Simulation summary

Al(iPr-amd)(CH3) adsorbed on Co(0001), iPr-amd: N,N'-diisopropylacetamidinate by rev-vdW-DF2 (remark: this method missed its lab check) -> formation energy taking Al(s), CH4(g), NH3(g) and H2(g) as the reference states 4.53 eV
interstitial hydrogen near the interface of a HfO2/SiO2 stack on Si0.5Ge0.5(001) strained to the Si lattice, 3.0 Å into the amorphous SiO2 from interface 2, the first interface of SiO2 with HfO2, bonded to 1 O at charge +1, bonded to 1 Si at charge -1, Fermi level at the VBM of Si0.5Ge0.5, against H2 molecules by r2SCAN (remark: one site in one model; a lower state of another sort isn't counted; not checked against measurements) -> E^f (q = +1) 1.75 eV
O-vacancy defect near the interface between SiO2 and Si(111), depth 1.0 Å from interface 2 into amorphous SiO2, site bonded to 2 Si, EF at VBM(Si), relative to gas-phase O2 molecules by HSE06 (remark: one site in one model; not converged with the cell's size; not checked against measurements) -> E^f (q = +2) 7.02 eV
fluorine-on-oxygen substitutional defect in amorphous indium-gallium-zinc oxide (In:Ga:Zn molar ratio of 3:1:2), at an O site originally bonded to Zn at 1.94 Å, Ga at 1.95 Å, Zn at 2.06 Å, In at 2.24 Å, Fermi level at the conduction band minimum, against ½F2 and ½O2 by HISS (remark: a learned potential made the glass; not checked against measurements; one site in one model; may include the glass's own relaxation) -> defect formation energy E^f[X^q] for q = +1 -0.24 eV
Ni(CH2CHCH)Cp adsorbed on Ni-terminated δ-Ni2Si(100) (axes b < a < c) by optB88-vdW//rev-vdW-DF2 (remark: the same calculation in rev-vdW-DF2 missed its lab check) -> formation energy (reference species: Ni(s), CH4(g), H2(g)) 7.18 eV
N on O's site in amorphous In2O3, at an O site originally bonded to In at 2.12 Å, In at 2.15 Å, In at 2.17 Å, In at 2.47 Å, Fermi level at the conduction band minimum, against ½N2 and ½O2 by HISS (remark: a learned potential made the glass; not checked against measurements, and a related check on crystals missed; one site in one model) -> defect formation energy E^f[X^q] for q = -1 3.92 eV
CHC adsorbed on I-precovered Rh(111) with 3.0 I atoms per nm², slab area 1.01 × 10⁻¹⁴ cm² per cell by RPBE//rev-vdW-DF2 (remark: the same calculation in rev-vdW-DF2 missed its lab check on clean surfaces) -> E_f (vs. CH4(g), H2(g)) 3.37 eV, change in adsorption energy relative to the clean surface (positive = weaker binding) 0.16 eV
BF on Ir(111) by RPBE//rev-vdW-DF2 (remark: the same calculation in rev-vdW-DF2 missed its lab check) -> ΔEf (vs. BH3(g), HF(g), H2(g)) -2.91 eV